We ran rev-vdW-DF2 on the reaction acac* → CH3C(O)CHC(CH2)O* + H* on Al-terminated NiAl(100) (acac: acetylacetonate) and found that its C-H distance in the transition state (breaking bond) is 1.58 Å, its magnitude of the transition state's imaginary frequency (rigid slab) is 893 cm-1, its net Bader charge on the adsorbate in the transition state is -3.33 e and its zero-point correction to the forward barrier is -0.14 eV. When the bond scission of adsorbed CCHCHCHCCHCHC that gives CCHCHCCCHCHC* and H* on platinum (111) is calculated with rev-vdW-DF2, the C-H distance in the transition state (breaking bond) is 1.50 Å, the magnitude of the transition state's imaginary frequency (rigid slab) is 958 cm-1, the net Bader charge on the adsorbate in the transition state is -0.24 e and the zero-point correction to the forward barrier is -0.17 eV. We ran rev-vdW-DF2 on the reaction Co(Me-amd)2* → Co(CH3NC(CH3)NCH2)(Me-amd)* + H* on Co/Si-terminated CoSi(100) precovered with 14.1 Si per nm² (1.56 nm² cell, Me-amd: N,N'-dimethylacetamidinate) (remark: the surface itself rearranges) and found that its C-H distance in the transition state (breaking bond) is 1.84 Å, its magnitude of the transition state's imaginary frequency (rigid slab) is 555 cm-1, its net Bader charge on the adsorbate in the transition state is -1.79 e and its zero-point correction to the forward barrier is -0.18 eV. We ran rev-vdW-DF2 on CH3N(CH3)CHCH(a) → CH3N(CH2)CHCH(a) + H(a) on CoSi2(110)-Co/Si and found that its C-H distance in the transition state (breaking bond) is 1.57 Å, its magnitude of the transition state's imaginary frequency (rigid slab) is 974 cm-1, its net Bader charge on the adsorbate in the transition state is -0.73 e and its zero-point correction to the forward barrier is -0.15 eV. When the reaction HCOOH* → COOH* + H* on Ru(0001) precovered with 0.6 cymene per nm² (1.59 nm² cell, cymene: p-cymene) is calculated with rev-vdW-DF2, the C-H distance in the transition state (breaking bond) is 1.37 Å, the magnitude of the transition state's imaginary frequency (rigid slab) is 365 cm-1, the net Bader charge on the adsorbate in the transition state is -0.59 e and the zero-point correction to the forward barrier is -0.13 eV. We ran rev-vdW-DF2 on the reaction Rh(hfac)(CO)2* → Rh(CF3C(O)CC(CF3)O)(CO)2* + H* on Rh(111) precovered with 0.6 hfac per nm² (1.57 nm² cell, hfac: hexafluoroacetylacetonate) and found that its C-H distance in the transition state (breaking bond) is 1.57 Å, its magnitude of the transition state's imaginary frequency (rigid slab) is 864 cm-1, its net Bader charge on the adsorbate in the transition state is -0.83 e and its zero-point correction to the forward barrier is -0.17 eV. When the bond scission of adsorbed CH3CH that gives CH3C* and H* on iridium (100) is calculated with rev-vdW-DF2, the C-H distance in the transition state (breaking bond) is 1.39 Å, the magnitude of the transition state's imaginary frequency (rigid slab) is 334 cm-1, the net Bader charge on the adsorbate in the transition state is -0.22 e and the zero-point correction to the forward barrier is -0.15 eV. We ran rev-vdW-DF2 on the CH3CHCH2* → CH3CCH2* + H* step on the (101) face of Al/Cu-terminated θ-CuAl2 and found that its C-H distance in the transition state (breaking bond) is 1.82 Å, its magnitude of the transition state's imaginary frequency (rigid slab) is 911 cm-1, its net Bader charge on the adsorbate in the transition state is -1.54 e and its zero-point correction to the forward barrier is -0.17 eV. When hydrogen loss from adsorbed CH3OH (CH3OH* → CH2OH* + H*) on the Si/Ti-terminated C54-TiSi2(131) slab with bulk axes a < b < c is calculated with rev-vdW-DF2 (remark: the barrier may be too low, as DFT didn't follow the whole path), the C-H distance in the transition state (breaking bond) is 1.75 Å, the magnitude of the transition state's imaginary frequency (rigid slab) is 246 cm-1, the net Bader charge on the adsorbate in the transition state is -0.58 e and the zero-point correction to the forward barrier is -0.17 eV. We ran rev-vdW-DF2 on the reaction Mo((CH3)3CN)2(N(CH3)2)2* → Mo(CH3C(CH2)(CH3)N)((CH3)3CN)(N(CH3)2)2* + H* on Mo(110) precovered with 9.1 CO per nm² (1.75 nm² cell) (remark: the barrier may be far too high, as the path may not begin at the reactant's lowest pose) and found that its C-H distance in the transition state (breaking bond) is 1.61 Å, its magnitude of the transition state's imaginary frequency (rigid slab) is 974 cm-1, its net Bader charge on the adsorbate in the transition state is 0.17 e and its zero-point correction to the forward barrier is -0.20 eV. We ran rev-vdW-DF2 on the reaction cyclo[CH2CH2CH2CH2CH]* → cyclo[CH2CH2CH2CHCH]* + H* on Al-terminated Ni2Al3(10-11) and found that its C-H distance in the transition state (breaking bond) is 1.95 Å, its magnitude of the transition state's imaginary frequency (rigid slab) is 323 cm-1, its net Bader charge on the adsorbate in the transition state is -0.85 e and its zero-point correction to the forward barrier is -0.14 eV. When the reaction Pt(CH3)3(Cp)* → Pt(CH2)(CH3)2(Cp)* + H* on Si-terminated PtSi(011) (axes b < a < c) precovered with 15.8 Si per nm² (1.58 nm² cell) is calculated with rev-vdW-DF2 (remark: the search may have missed a lower arrangement of the layer), the C-H distance in the transition state (breaking bond) is 1.96 Å, the magnitude of the transition state's imaginary frequency (rigid slab) is 554 cm-1, the net Bader charge on the adsorbate in the transition state is -0.27 e and the zero-point correction to the forward barrier is -0.14 eV. We ran rev-vdW-DF2 on CHOH(a) → COH(a) + H(a) on RuAl(110)-Al/Ru (remark: the saddle is mainly another motion than the bond's breaking) and found that its C-H distance in the transition state (breaking bond) is 1.14 Å, its magnitude of the transition state's imaginary frequency (rigid slab) is 238 cm-1, its net Bader charge on the adsorbate in the transition state is -0.51 e and its zero-point correction to the forward barrier is -0.05 eV.